With r2SCAN+rVV10, we obtain for a surface O atom (bonded to Si, and to Mo of the adsorbate; level with the adsorbate-free surface's top heavy atom) beside the adsorbed product of the step O-MoOCl3* + H → O-MoOCl2* + HCl (earlier: MoOCl4 binds at O-H and loses Cl as HCl) on (101) face of alpha-cristobalite SiO₂ carrying 4.9 hydroxyls per square nanometre as single silanols (coverage 0.61 per nm²) (remark: the product may have lower forms) a bond length O-Si of 1.61 Å and a bond length O-Mo (to the adsorbate) of 1.91 Å.